Crystal	Symmetry	Method	Result
BaYMgNbO$_6$	No. 1	r2SCAN	nearest neighbours (Nb–O) 1.95 Å; nearest neighbours (Mg–O) 2.08 Å; nearest neighbours (Y–O) 2.30 Å; nearest neighbours (Ba–O) 2.56 Å
Ti4Ga2CN	P-3m1	r2SCAN	nearest neighbours (Ti–N) 2.09 Å; nearest neighbours (Ti–C) 2.10 Å; nearest neighbours (Ti–Ga) 2.78 Å
PuZn3As3	R-3	r2SCAN	nearest neighbours (Zn–As) 2.50 Å; nearest neighbours (Pu–As) 2.97 Å
Y-Ga compound Y$_5$Ga$_3$	No. 193	r2SCAN	nearest neighbours (Y–Ga) 2.98 Å
lanthanum cobalt chromium oxide La$_4$Co$_3$CrO$_{12}$	No. 2	r2SCAN+U	nearest neighbours (Co–O) 1.92 Å; nearest neighbours (Cr–O) 1.97 Å; nearest neighbours (La–O) 2.41 Å
ytterbium rhodium hydride Yb$_3$Rh$_2$H$_{12}$	No. 164	r2SCAN	nearest neighbours (Rh–H) 1.66 Å; nearest neighbours (Yb–H) 2.37 Å
Y-Co-Ni compound Y$_3$Co$_8$Ni	No. 166	r2SCAN	nearest neighbours (Co–Co) 2.32 Å; nearest neighbours (Co–Ni) 2.54 Å; nearest neighbours (Y–Co) 2.90 Å
Bi2S2BrCl	Pmm2	r2SCAN+rVV10	nearest neighbours (Bi–Cl) 2.77 Å; nearest neighbours (Bi–S) 2.79 Å; nearest neighbours (Bi–Br) 2.90 Å
Cs2Cu(SeO4)2·4H2O	P21/c	r2SCAN	nearest neighbours (H–O) 0.98 Å; nearest neighbours (Se–O) 1.64 Å; nearest neighbours (Cu–O) 1.96 Å; nearest neighbours (Cs–O) 3.19 Å
SrSeO$_3$ (strontium selenite)	No. 14	r2SCAN	nearest neighbours (Se–O) 1.69 Å; nearest neighbours (Sr–O) 2.49 Å
CaPdAgIn	F-43m	r2SCAN	nearest neighbours (Ag–In) 2.97 Å; nearest neighbours (Ca–Pd) 2.97 Å; nearest neighbours (Pd–In) 2.97 Å
Gd-Rh-Cd compound Gd$_4$RhCd	No. 216	r2SCAN	nearest neighbours (Gd–Rh) 2.83 Å; nearest neighbours (Cd–Cd) 3.09 Å; nearest neighbours (Gd–Cd) 3.31 Å
SrSnS2	Pmc21	r2SCAN+rVV10	nearest neighbours (Sn–S) 2.49 Å; nearest neighbours (Sr–S) 3.00 Å
cobalt telluride Co$_2$Te$_3$	No. 167	r2SCAN	nearest neighbours (Co–Te) 2.60 Å
yttrium palladium germanide YPd$_4$Ge$_2$	No. 136	r2SCAN	nearest neighbours (Pd–Ge) 2.51 Å; nearest neighbours (Y–Ge) 3.08 Å
Sr2AgGe2Si	Fmmm	r2SCAN	nearest neighbours (Ge–Si) 2.42 Å; nearest neighbours (Ag–Si) 2.48 Å; nearest neighbours (Sr–Si) 3.34 Å; nearest neighbours (Sr–Ag) 3.37 Å